Sc2MgPd3 in P-3m1 was studied in DFT-r2SCAN, where its plasma frequency ω_p equals 5.12 eV, its rms electron group velocity at E_F equals 5.78 ×10⁵ m/s and its ρλ equals 11.5 ×10⁻¹⁶ Ω m².

Within DFT-r2SCAN, Al4Au2Sc3 in C2/m, No. 12 is found to have a plasma frequency ω_p of 3.43 eV, an rms electron group velocity at E_F of 3.81 ×10⁵ m/s, a ρλ of 17.3 ×10⁻¹⁶ Ω m², a lowest Drude plasma frequency of 2.87 eV, a highest plasma frequency ω_p in any direction of 4.15 eV and a resistivity–mean free path product along the best axis of 12.7 ×10⁻¹⁶ Ω m².

WTa15 in Pm-3m, No. 221 was studied in DFT-r2SCAN, where its plasma frequency ω_p equals 7.85 eV, its rms electron group velocity at E_F equals 6.03 ×10⁵ m/s and its ρλ equals 5.05 ×10⁻¹⁶ Ω m².

Al5Ti3 in I4/mmm, No. 139 was studied in DFT-r2SCAN, where its plasma frequency ω_p equals 3.74 eV, its rms electron group velocity at E_F equals 4.01 ×10⁵ m/s, its ρλ equals 15.1 ×10⁻¹⁶ Ω m², its lowest Drude plasma frequency equals 2.96 eV, its highest plasma frequency ω_p in any direction equals 4.07 eV and its resistivity–mean free path product along the best axis equals 13.0 ×10⁻¹⁶ Ω m².

YLa3P4 in Cmmm, No. 65 was studied in r2SCAN+rVV10, where its plasma frequency ω_p equals 0.55 eV, its rms electron group velocity at E_F equals 3.06 ×10⁵ m/s, its ρλ equals 553 ×10⁻¹⁶ Ω m², its lowest Drude plasma frequency equals 0.52 eV, its highest plasma frequency ω_p in any direction equals 0.59 eV and its resistivity–mean free path product along the best axis equals 473 ×10⁻¹⁶ Ω m².

Al3Ni2Tm in P6/mmm, No. 191 was studied in DFT-r2SCAN, where its plasma frequency ω_p equals 4.07 eV, its rms electron group velocity at E_F equals 5.17 ×10⁵ m/s, its ρλ equals 17.1 ×10⁻¹⁶ Ω m², its lowest Drude plasma frequency equals 3.64 eV, its highest plasma frequency ω_p in any direction equals 4.82 eV and its resistivity–mean free path product along the best axis equals 13.7 ×10⁻¹⁶ Ω m².

Within DFT-r2SCAN, Ga2Ni2Mg in P4/mbm, No. 127 is found to have a plasma frequency ω_p of 4.71 eV, an rms electron group velocity at E_F of 6.49 ×10⁵ m/s, a ρλ of 15.2 ×10⁻¹⁶ Ω m², a lowest Drude plasma frequency of 4.42 eV, a highest plasma frequency ω_p in any direction of 5.24 eV and a resistivity–mean free path product along the best axis of 11.7 ×10⁻¹⁶ Ω m².

Zn16CuY2 in R3m, No. 160 was studied in DFT-r2SCAN, where its plasma frequency ω_p equals 4.02 eV, its rms electron group velocity at E_F equals 6.02 ×10⁵ m/s, its ρλ equals 19.9 ×10⁻¹⁶ Ω m², its lowest Drude plasma frequency equals 4.02 eV, its highest plasma frequency ω_p in any direction equals 4.03 eV and its resistivity–mean free path product along the best axis equals 19.5 ×10⁻¹⁶ Ω m².

Al3PdMg in Pnma, No. 62 was studied in DFT-r2SCAN, where its plasma frequency ω_p equals 4.69 eV, its rms electron group velocity at E_F equals 7.38 ×10⁵ m/s, its ρλ equals 17.8 ×10⁻¹⁶ Ω m², its lowest Drude plasma frequency equals 3.84 eV, its highest plasma frequency ω_p in any direction equals 5.98 eV and its resistivity–mean free path product along the best axis equals 11.4 ×10⁻¹⁶ Ω m².

Within DFT-r2SCAN, SnWTa14 in Cmmm, No. 65 is found to have a plasma frequency ω_p of 4.46 eV, an rms electron group velocity at E_F of 3.56 ×10⁵ m/s, a ρλ of 9.57 ×10⁻¹⁶ Ω m², a lowest Drude plasma frequency of 3.66 eV, a highest plasma frequency ω_p in any direction of 5.55 eV and a resistivity–mean free path product along the best axis of 6.25 ×10⁻¹⁶ Ω m².

Within DFT-r2SCAN, Ag15Ca2Sr2 in R-3m, No. 166 is found to have a plasma frequency ω_p of 4.79 eV, an rms electron group velocity at E_F of 7.03 ×10⁵ m/s, a ρλ of 15.9 ×10⁻¹⁶ Ω m², a lowest Drude plasma frequency of 4.69 eV, a highest plasma frequency ω_p in any direction of 4.84 eV and a resistivity–mean free path product along the best axis of 15.4 ×10⁻¹⁶ Ω m².

Y2ScTe in Amm2 was studied in r2SCAN+rVV10, where its plasma frequency ω_p equals 1.92 eV, its rms electron group velocity at E_F equals 3.05 ×10⁵ m/s, its ρλ equals 42.3 ×10⁻¹⁶ Ω m², its lowest Drude plasma frequency equals 1.10 eV, its highest plasma frequency ω_p in any direction equals 2.81 eV and its resistivity–mean free path product along the best axis equals 20.1 ×10⁻¹⁶ Ω m².